DFT results

VF4, point defect Sb_V in a sheet, sublattice concentration 1/4
functional: DFT-LDA
lattice parameter a: 4.582 Å
cell parameter along the b axis: 5.502 Å
thickness between the outermost atoms: 3.079 Å
average bond length at the dopant site (6 nearest neighbors): 1.956 Å
per-atom area change ΔA/A0: 1.224 %